Calculated properties

GaAl3PSbAs2 (Pm) was studied in GFN1-xTB (tight binding), where its maximum zone-centre vibrational frequency of the computational cell equals 412.1 cm⁻¹.

YScCu2 (P4/mmm) was studied in GGA-PBE, where its V/N equals 19.2 Å3/atom.

W2Mo(010) surface (Cmmm) (9.5 Å thick layer) was studied in GGA-PBEsol, where its calculated energy band gap equals 0.00 eV.

Within GGA-PBE, Nb substituting for Ta in Ta3Sn (Pm-3n) (1 in 24) (remark: doubtful) is found to have a DOS within ~0.4 eV of E_F of 0.922 states/eV per atom.